an optimally tuned hybrid (PBE-based, with a spin-orbit correction) run on MgZnO2 (P4/mmm) finished: theoretical difference between the minimum direct gap and the fundamental gap with the optimally tuned hybrid functional = 1.19 eV
an optimally tuned hybrid (PBE-based, with a spin-orbit correction) run on 6R-PbI2 finished: theoretical difference between the minimum direct gap and the fundamental gap with the optimally tuned hybrid functional = 0.00 eV
an optimally tuned hybrid (PBE-based, with a spin-orbit correction) run on Mg3 O4 Zn1 (Cmmm, No. 65) finished: theoretical difference between the minimum direct gap and the fundamental gap with the optimally tuned hybrid functional = 0.06 eV
an optimally tuned hybrid (PBE-based) run on Li2 O5 Si2 (Ccc2, No. 37) finished: theoretical difference between the minimum direct gap and the fundamental gap with the optimally tuned hybrid functional = 0.12 eV, tuned fraction of short-range exact exchange = 39.1 %, position variance ⟨r²⟩ − ⟨r⟩² of the tuning Wannier function = 1.03 Å²
an optimally tuned hybrid (PBE-based, with a spin-orbit correction) run on K1 La1 Te2 (R-3m, No. 166) finished: theoretical difference between the minimum direct gap and the fundamental gap with the optimally tuned hybrid functional = 0.71 eV
an optimally tuned hybrid (PBE-based, with a spin-orbit correction) run on Bi2 Ca3 Cl12 (P312, No. 149) finished: theoretical difference between the minimum direct gap and the fundamental gap with the optimally tuned hybrid functional = 0.08 eV
an optimally tuned hybrid (PBE-based, with a spin-orbit correction) run on KVO2(TeO3) (Pna21) finished: theoretical difference between the minimum direct gap and the fundamental gap with the optimally tuned hybrid functional = 0.05 eV
an optimally tuned hybrid (PBE-based, with a spin-orbit correction) run on Bi2 O6 Sr1 (P-31m, No. 162) finished: theoretical difference between the minimum direct gap and the fundamental gap with the optimally tuned hybrid functional = 0.15 eV
an optimally tuned hybrid (PBE-based, with a spin-orbit correction) run on Cl2 Li4 Te1 (Fddd, No. 70) finished: theoretical difference between the minimum direct gap and the fundamental gap with the optimally tuned hybrid functional = 0.00 eV
an optimally tuned hybrid (PBE-based, with a spin-orbit correction) run on Y2MgTe4 (Fd-3m) finished: theoretical difference between the minimum direct gap and the fundamental gap with the optimally tuned hybrid functional = 0.00 eV
an optimally tuned hybrid (PBE-based, with a spin-orbit correction) run on B1 La1 S3 (Pna21, No. 33) finished: theoretical difference between the minimum direct gap and the fundamental gap with the optimally tuned hybrid functional = 0.04 eV